Computed values

compound & symmetry & method & density of states within about 0.2 eV of the Fermi level [states/eV per atom] & mean Fermi velocity [10⁵ m/s] \\
\hline
dhcp Al & P63/mmc & DFT-LDA & 0.415 & 13.05 \\